Simulation summary

compound & space group & system & method & volume [Å³ per atom] \\
\hline
TiHfSe$_2$Te$_2$ & P2/m & +2% [010] uniaxial strain & HSE06+D3(BJ) & 24.7 \\
Ga5AlP4Sb2 & Pmm2 & - & PBEsol & 22.7 \\
Y$_3$GeTe$_2$ & C2/m & - & SevenNet-l3i5 (machine-learned potential) & 28.4 \\
GeSi$_5$ & Imm2 & -2.25% [010] uniaxial strain & GFN1-xTB (tight binding) & 22.1 \\
RhAgS$_2$ & P$\bar{3}$m1 & - & PET-OMAD-S (machine-learned potential) & 16.5 \\
trigonal K$_{2}$PbSnAs$_{2}$ & P3m1 & - & PBEsol & 31.7 \\
InAu$_2$Ni & P4/mmm & - & PBEsol & 16.2 \\
InAlGaBP$_4$ & Pm & - & PET-OMAD-S (machine-learned potential) & 19.0 \\